Calculated properties

We ran DFT (PBEsol) on hexagonal Au2InBi2 (P63/mmc) (P = 2 GPa) and found that its volume is 25.1 Å³ per atom.
We ran DFT (r2SCAN) on hexagonal Mg3Y3RhCuZn (P-62m) and found that its volume is 21.5 Å³ per atom.